{"compound": "reaction Sc(N(CH3)2)* → Sc(CH3NCH2)* + H* on Sc/Si-terminated ScSi(010) (axes c < a < b)", "method": "optB88-vdW//rev-vdW-DF2", "remark": "this method puts whole depositions too far uphill", "reaction energy E_rxn, non-interacting separate adsorbates [eV]": -0.48}
{"compound": "Cl on O's site in amorphous Ga2O3", "system": "mean over sites", "method": "r²SCAN", "remark": "a learned potential made the glass; not checked against measurements", "trap depth E_c − E_t (+/−) [eV]": -0.24}
{"compound": "CH3Br adsorbed on Si-terminated Mo5Si3(110)", "method": "rev-vdW-DF2", "remark": "this method missed its lab check on binding energies", "adsorption free energy in the harmonic approximation at 200 °C and 10 Pa [eV]": 0.52, "adsorption free energy in the harmonic approximation at 300 °C and 10 Pa [eV]": 0.74, "adsorption free energy in the harmonic approximation at 400 °C and 10 Pa [eV]": 0.96}
{"compound": "4H-silicon carbide", "system": "H–B defect pair (H_i–B_C), k configuration on the C sublattice, M(q = -1) = 1 μ_B, M(q = -2) = 0 μ_B", "method": "HSE", "remark": "one charge is never the lowest (negative U); the pair isn't bound at some charges; such values missed their lab check", "E(q = -1, R_eq of q = -2) − E(q = -1, R_eq of q = -1) [eV]": 0.98}
{"compound": "the reaction N2H4* → 2 NH2* on Ru(10-15) precovered with 1.8 acac per nm²", "system": "1.69 nm² cell, acac: acetylacetonate", "method": "harmonic transition-state theory on optB88-vdW//rev-vdW-DF2", "remark": "the same calculation in rev-vdW-DF2 missed its lab check on clean surfaces' barriers; any barrier to entering the layer is left out", "base-10 logarithm of the reaction probability per incident gas molecule at 300 °C, if not blocked by the layer": 0.0}
{"compound": "amorphous ternary oxide containing indium and zinc in a mole ratio of 1 to 1", "system": "O atom (bonded to 3 In and 1 Zn; 2.88 Å from the defect) at interstitial H (charge +1; as a hydroxyl; nearest metals In at 2.6 Å, Zn at 2.6 Å, In at 2.6 Å, In at 2.7 Å and In at 3.2 Å)", "method": "LAK on r²SCAN geometries", "remark": "such values missed their lab check; a learned potential made the glass", "¹⁷O QCC (C_Q) [MHz]": -2.63}
{"compound": "baddeleyite-type hafnium oxide", "system": "Sn–Mg defect pair (Sn_Hf–Mg_Hf), lowest-energy configuration for each charge state", "method": "r²SCAN", "remark": "the pair may not be bound; not checked against measurements", "lowest principal elastic dipole moment at charge -4 and E_F = E_v (positive sign: defect expands the lattice) [eV]": 14.1, "P_2 (principal elastic dipole components ordered P_1 ≤ P_2 ≤ P_3, positive = expansive), q = -4, E_F = E_VBM [eV]": 18.0, "highest elastic dipole principal value for the defect with charge -4, Fermi level at the top of the valence band (expansion positive) [eV]": 38.0}
{"compound": "pre-reactive complex for gas-phase ligand exchange between TiHF3 and AlH3 to form TiH2F2 and AlH2F", "system": "spin multiplicity 1", "method": "r²SCAN-D4//ωB97X-D3(BJ)", "remark": "not checked against measurements", "ΔH(298 K) relative to separated reactants [kJ mol⁻¹]": -109.7}